We ran PBEsol ΔSCF on r2SCAN+rVV10 geometries on a surface As atom (bonded to 2 Ga and In, and to C of the adsorbate; 0.4 Å below the adsorbate-free surface's top heavy atom) beside intact adsorbed hexafluoroacetylacetone (enol) on pristine In<sub>0.5</sub>Ga<sub>0.5</sub>As(110) (surface coverage 0.69 nm⁻²) (remark: its lab check passed, but had no case like this; the alloy is an ordered stand-in) and found that its As 3d5/2 core-level shift with respect to the substrate line is 0.63 eV. When a surface As atom (bonded to 3 Ga, and to Si of the adsorbate; 0.3 Å below the adsorbate-free surface's top heavy atom) beside the adsorbed product of the step Si2Cl6 → SiCl3* + SiCl3* (SiCl3 = trichlorosilyl) on pristine GaAs(110) (surface coverage 0.74 nm⁻²) is calculated with PBEsol ΔSCF on r2SCAN+rVV10 geometries (remark: its lab check passed, but had no case like this; the product may have lower forms), the As 3d5/2 core-level shift with respect to the substrate line is 0.67 eV.